Computed values

PdTiP in Pnma, #62, (0 0 1) surface plane, 10.9 Å film; SevenNet-l3i5 (machine-learned potential); surface energy γ: 1.2 J m-2
SrRuSi2 in P21/m, (010) surface, 8.1 Å film; HSE06 (remark: doubtful: it includes the strain energy of another functional's geometry); surface energy γ: 1.2 J m-2
CuRu2NbTa2 in P4mm, #99, (1 1 0) surface plane, 4.3 Å film; r2SCAN+SOC; DOS near E_F (about ±0.2 eV): 0.951 states/eV per atom
Nb3Au in Pm-3n, Sb substituting for Nb, 8.33% Sb; TM; DOS near E_F (about ±0.4 eV): 0.972 states/eV per atom
Pd4Ti3 in R-3, #148, neutral titanium vacancy, 28-atom cell; WC; DOS near E_F (about ±0.4 eV): 1.095 states/eV per atom
Pd3Al in P4/mbm, neutral Al-on-Pd antisite (12-fold site), 32-atom cell, Pd-rich; HSE06 (remark: doubtful: it includes the strain energy of another functional's geometry); defect formation energy: 2.0 eV
VZr2S4Te2 in Cm, #8, two-dimensional crystal, 2 layers; HSE06+D3(BJ); DOS near E_F (about ±0.2 eV): 0.141 states/eV per atom; electron spin polarization in an energy window around E_F: 34.47 %; maximum local spin moment: 1.741 μB
V2Pd5 in C2/c, (001) surface, 3.5 Å film; PET-OMat-S (machine-learned potential); surface energy γ: 1.9 J m-2
21R-SiC in R3m, #160, manganese at the silicon position (site 1 of 7), 3.57% Mn; r2SCAN; calculated maximum gap around the Fermi energy: 0.578 eV; calculated highest occupied to lowest unoccupied eigenvalue gap: 0.000 eV [experiment: undoped SiC (21R, R3m): band gap = 2.86 eV (exciton energy gap, at 4.2 or 6 K)]
CuSiO3 in Pmma, #51; rVV10 (remark: not the ground state); maximum local spin moment: 0.665 μB
TiZr2Hf2Se10 in P3m1, #156, neutral selenium vacancy (site 10 of 10), 45-atom cell; rVV10; DOS near E_F (about ±0.4 eV): 0.370 states/eV per atom
PdVNb6 in I4/mmm, #139, (1 0 0) surface plane, 4.6 Å film; optB88-vdW (remark: doubtful); DOS near E_F (about ±0.2 eV): 1.333 states/eV per atom
MoTa2Si2C5 in P3m1, #156, neutral antisite carbon on the molybdenum sublattice, 40-atom cell; r2SCAN; DOS near E_F (about ±0.4 eV): 0.347 states/eV per atom
Hf3Zr4TaN8 in R-3m, Ti substituting for Zr (site 1 of 2), 1 in 8; r2SCAN; ΔE_sub: 0.3 eV
Al2Ga8RhIr in I422, #97; SCAN (remark: doubtful: it includes the strain energy of another functional's geometry); formation energy: -0.4 eV/atom
glaserite-type Mo2NaK3O8 in P-3m1, #164, neutral fluorine interstitial, 42-atom cell, from the pure elements; PBEsol; defect formation energy: -1.0 eV
Ta4GeSi in P4/mcc, #124, (1 0 1) surface plane, 3.9 Å film; PET-OMat-S (machine-learned potential); surface energy γ: 2.1 J m-2
Zr4TeS7 in Cm; HSE06+D3(BJ) (remark: doubtful: it includes the strain energy of another functional's geometry); E_mix (ref. ZrTe2 and ZrS2, both P63mc): 9.689 meV atom⁻¹
delafossite CoPdO2, platinum at the palladium position, 25% Pt; rMGGAC; DOS near E_F (about ±0.4 eV): 0.154 states/eV per atom
Mg2Fe3Sn in R-3m, Cd substituting for Mg, 1 in 8; PBEsol; ΔE_sub: 0.4 eV
SnPdSe4 in C2/m, #12, arsenic at the selenium position (next to 2 Pd and 1 Sn), 1 in 24; vdW-DF-cx; calculated highest occupied to lowest unoccupied eigenvalue gap: 0.000 eV
CuAg2Mg in I4/mmm, #139, (1 0 0) surface plane, 10.0 Å film; HSE03 (remark: doubtful: it includes the strain energy of another functional's geometry); surface energy γ: 1.0 J m-2
Te in P3_121, #152, (0001) surface plane, 9.9 Å film; r2SCAN; calculated electronic band gap: 0.0 eV [experiment: bulk Te (hexagonal, P3121): band gap = 0.33 eV]
Ni3RuTi4 in P4/mmm, #123, platinum at the nickel position (site 2 of 3), 1 in 12; GAM; ΔE_sub: -0.8 eV
BiSc2S in Pmmn, #59; PBEsol; average volume per atom: 22 Å³/atom
FeCrNb4B4 in P4/m, #83; MACE-MPA-0 (machine-learned potential); K_0: 289 GPa
RhCs4O4 in I4/m, #87, (1 0 0) surface plane, 12.9 Å film; r2SCAN+D3(BJ) (remark: not the ground state); VBM depth below vacuum: 2.0 eV
ZnLaPO in P4/nmm, #129; HSE06; average volume per atom: 18 Å³/atom
RbCdBiBr6 in P312; DD-r2SCANH; calculated electronic band gap: 5.5 eV
Al3Pt4Y2Ge in P-4m2, #115; r2SCAN; DOS near E_F (about ±0.4 eV): 0.413 states/eV per atom
In2TiHf9 in P4/mmm, #123; r2SCAN+D3(BJ); DOS near E_F (about ±0.4 eV): 0.972 states/eV per atom
MgSeO4 in Pnma, #62, barium at the magnesium position, 1 in 8; HSE06; ΔE_sub: 0.1 eV